{"formula": "amorphous HfO2 with 6.7 OH/nm²", "case": "HfCl4 adsorbed on a full inhibitor layer of pyrrole (bound by pyrrole + OH* → C4H4N* + H2O; 3.3 per nm²), less one molecule per cell,, 1.19 nm² cell, gas at 10 Pa", "xc": "transition-state theory on HSE06-D3(BJ)//r²SCAN+rVV10", "remark": "not checked against measurements; one patch of a glass that a learned potential made; with estimated vibrations", "log10 of the fractional coverage of physisorbed or chemisorbed intact molecules in equilibrium with the gas at 250 °C, not counting reactions": 0.0}
{"formula": "bare (100) face of TiN", "case": "tricarbonyl(1,3-cyclohexadiene)ruthenium adsorbed on a full inhibitor layer of butanethiol (bound by BuSH → C4H9S* + ½ H2; 5.6 per nm²), less one molecule per cell,, 1.78 nm² cell, gas at 10 Pa", "xc": "transition-state theory on rev-vdW-DF2//r²SCAN+rVV10", "remark": "not checked against measurements; the reference layer relaxed to a lower form; with estimated vibrations", "log10 of the fractional coverage of physisorbed or chemisorbed intact molecules in equilibrium with the gas at 250 °C, not counting reactions": -10.8}
{"formula": "clean Ru(0001)", "case": "tricarbonyl(trimethylenemethane)ruthenium adsorbed on a full inhibitor layer of butanethiol (bound by BuSH → C4H9S* + ½ H2; 5.7 per nm²), 1.57 nm² cell, gas at 10 Pa", "xc": "transition-state theory on optB88-vdW//r²SCAN+rVV10", "remark": "not checked against measurements; with estimated vibrations", "log10 of the fractional coverage of physisorbed or chemisorbed intact molecules in equilibrium with the gas at 250 °C, not counting reactions": -9.6}
{"formula": "amorphous SiO2 with 4.1 OH/nm²", "case": "H2O adsorbed on a full inhibitor layer of HCOOH (bound by HCOOH + OH* → CHO2* + H2O; 4.1 per nm²), 1.45 nm² cell, gas at 10 Pa", "xc": "transition-state theory on r²SCAN+rVV10", "remark": "this method missed its lab check on layers' densities and losses; one patch of a glass that a learned potential made; the reference surface relaxed to a lower form; the slab has a lower form", "log10 of the fractional coverage of physisorbed or chemisorbed intact molecules in equilibrium with the gas at 250 °C, not counting reactions": -6.0}
{"formula": "clean Mo(110)", "case": "bis(ethylcyclopentadienyl)ruthenium adsorbed on a full inhibitor layer of ethanol (bound by EtOH → C2H5O* + ½ H2; 5.9 per nm²), less one molecule per cell,, 1.54 nm² cell, gas at 10 Pa", "xc": "transition-state theory on rev-vdW-DF2//r²SCAN+rVV10", "remark": "not checked against measurements; the reference layer relaxed to a lower form; with estimated vibrations", "log10 of the fractional coverage of physisorbed or chemisorbed intact molecules in equilibrium with the gas at 250 °C, not counting reactions": -9.6}
{"formula": "bare W(110)", "case": "tetrakis(ethylmethylamido)hafnium adsorbed on a full inhibitor layer of 3-hexyne (bound by hexyne → C6H9* + ½ H2; 3.4 per nm²), 1.48 nm² cell, gas at 10 Pa", "xc": "transition-state theory on r²SCAN+rVV10", "remark": "not checked against measurements; with estimated vibrations", "log10 of the fractional coverage of physisorbed or chemisorbed intact molecules in equilibrium with the gas at 250 °C, not counting reactions": -9.3}
{"formula": "monoclinic ZrO2(-111), hydroxylated (4.5 bridging OH per nm²)", "case": "tricarbonyl(trimethylenemethane)ruthenium adsorbed on a full inhibitor layer of 3-hexyne (bound by hexyne + H* → C6H11*; 3.0 per nm²), 1.33 nm² cell, gas at 10 Pa", "xc": "transition-state theory on ωB97M-V//r²SCAN+rVV10", "remark": "not checked against measurements; with estimated vibrations", "log10 of the fractional coverage of physisorbed or chemisorbed intact molecules in equilibrium with the gas at 250 °C, not counting reactions": -9.5}
{"formula": "amorphous Si3N4 with 4.3 NH2 and 4.3 NH per nm²", "case": "bis(acetylacetonato)dioxomolybdenum adsorbed on a full inhibitor layer of acetylacetone (enol) (bound by Hacac + NH2* → C5H7O2* + NH3; 3.4 per nm²), less one molecule per cell,, 1.16 nm² cell, gas at 10 Pa", "xc": "transition-state theory on HSE06-D3(BJ)//r²SCAN+rVV10", "remark": "not checked against measurements; crowded by its periodic images; one patch of a glass that a learned potential made; the slab has a lower form; with estimated vibrations", "log10 of the fractional coverage of physisorbed or chemisorbed intact molecules in equilibrium with the gas at 250 °C, not counting reactions": -4.5}